DFT results

MACE-MPA-0 (machine-learned potential) gives tetragonal perovskite ZrSrO3 a formation energy per atom of -3.39 eV atom⁻¹. Measurements on ZrSrO3 (Pnma) find a formation enthalpy of -1778.2 kJ/mol (298 K).